RPBE//rev-vdW-DF2 run on Al(CH3)Br2(ads) → Al(CH3)Br(ads) + Br(ads) on Al-terminated γ-TiAl(110) finished: activation barrier relative to the adsorbed reactant = 0.13 eV, transition-state energy relative to the gas-phase reactant = -0.86 eV
harmonic transition-state theory on rev-vdW-DF2 run on reaction RhO(cod)* → RhO* + cod* on Rh(111), cod: 1,5-cyclooctadiene (remark: this method missed its lab check on barriers; DFT didn't follow the whole path) finished: 200 °C forward rate constant, log10(k/s⁻¹) = -5.7, 300 °C forward rate constant, log10(k/s⁻¹) = -2.4, 400 °C forward rate constant, log10(k/s⁻¹) = -0.1, lg(k_rev/s⁻¹) at 300 °C, site-normalised, unit coverages = 6.8
PBEsol run on Si-doped polar orthorhombic (Pca2_1) Hf0.5Zr0.5O2 with Si on 3.12% of the cation sites and uncompensated vacancies on 1.56% of the O sites, stress-free, one quasi-random Zr16Hf15SiO63 cell, single domain, axis 1 the long one and 3 along the polarization as counted from fluorite (remark: not checked against measurements) finished: piezoelectric tensor component d33 = -1.6 pm/V, piezoelectric tensor component d31 = -2.6 pm/V, piezoelectric tensor component d32 = -2.8 pm/V, piezoelectric tensor component d15 = -2.4 pm/V, piezoelectric tensor component d24 = 9.1 pm/V, film piezoelectric modulus d33,f under substrate clamping, along c = -3.26 pm/V
CCSD(T)//ωB97X-D3(BJ) run on gas-phase dissociative ionization e⁻ + InMe(AsH3) → InMe + AsH3⁺ + 2 e⁻ (remark: not checked against measurements) finished: thermodynamic energy threshold E_thr at 0 K = 9.79 eV
r2SCAN + a Boltzmann size-effect model run on orthorhombic Al3 Ni5 [Cmmm, #65], (101) top surface, current along [010], single crystal with fully diffuse surfaces, with the a axis shorter than b (remark: not checked against measurements; its bulk resistivity comes from a calculation that missed its lab check) finished: ρ_film (5 nm, 295 K) = 37.6 μΩ·cm, ρ_film (10 nm, 295 K) = 28.4 μΩ·cm, ρ_film (20 nm, 295 K) = 23.4 μΩ·cm
harmonic transition-state theory on optB88-vdW//rev-vdW-DF2 run on surface reaction H2O* + Cl* → HCl* + OH* on the Si-terminated NiSi2(111) surface (remark: the same calculation in rev-vdW-DF2 missed its lab check on barriers; a lower minimum lies just before the saddle) finished: lg(kf/s⁻¹) at 200 °C, site-normalised, unit coverages = 11.5, lg(kf/s⁻¹) at 300 °C, site-normalised, unit coverages = 11.5, lg(kf/s⁻¹) at 400 °C, site-normalised, unit coverages = 11.5
PBE0-D4//rev-vdW-DF2 run on solid Nb(C9H20N3)(NMe2)4 (C9H20N3 has SMILES CCN=C([N-]C(C)(C)C)N(C)C), molecular crystal, space group P21/c, 4 formula units per primitive cell, hypothetical packing copied from the Ta analogue (remark: the same calculation in rev-vdW-DF2 missed its lab check on differences between like compounds; melting and decomposition are ignored; this method overstates metal-organics' vapor pressures, on average over tenfold) finished: log10 VP (Pa, 25 °C) = -0.1, log10 VP (Pa, 125 °C) = 4.1, log10 VP (Pa, 175 °C) = 5.5, log10 VP (Pa, 225 °C) = 6.5, sublimation temperature T_sub at a vapour pressure of 1 mmHg = 344 K
r2SCAN+rVV10 run on (-111)-oriented monoclinic HfO2 after surface hydroxylation (2.3 × 10¹⁴ terminal and 2.3 × 10¹⁴ bridging OH groups/cm²), Mo atom (bonded to 6 C) of intact adsorbed Mo(CO)6, coverage 0.76 per nm² (remark: a bond of the surface opens) finished: shortest Mo–C bond length = 1.99 Å, largest bonded Mo–C distance = 2.21 Å, height above the topmost non-hydrogen atom of the adsorbate-free surface = 2.1 Å